{"formula": "SiH3CH3 on Si-terminated TaSi2(10-12) with 17.7 Ta atoms per nm² preadsorbed", "case": "A = 1.53 nm²", "xc": "rev-vdW-DF2", "remark": "it may split as it lands; the layer has a lower arrangement that the search missed", "d_min(Si–Ta), adsorbate Si to surface Ta [Å]": 2.60, "d_min(H–Ta), adsorbate H to surface Ta [Å]": 1.89, "intra-adsorbate C–H bond length [Å]": 1.10, "intra-adsorbate C–Si bond length [Å]": 1.88, "longest silicon-hydrogen bond length in the adsorbate [Å]": 1.75}